With LDA, we obtain for Pt₃Zn₂Sb [#164] a density of states within about 0.2 eV of the Fermi energy of 0.306 states/eV per atom.

Calculations on Pt₂CuAl [#65] with HSE06 yield a density of states within about 0.2 eV of the Fermi energy of 0.213 states/eV per atom, an average electron speed at the Fermi level of 10.36 10⁵ m/s and a relative energy E_rel (reference: I4/mmm structure) of 57.19 meV/atom.

Calculations on Ta2Nb2CN [P3m1] (-2% biaxial strain in the (0001) plane) with HSE06 yield a density of states within about 0.2 eV of the Fermi energy of 0.327 states/eV per atom, an E_strained − E_unstrained of 18.67 meV/atom and an average of the two in-plane principal stresses (tension taken as positive) of -11.43 GPa.

Calculations on Y₂GaTe [#166] with HSE06 yield a density of states within about 0.2 eV of the Fermi energy of 0.339 states/eV per atom and an average electron speed at the Fermi level of 6.289 10⁵ m/s.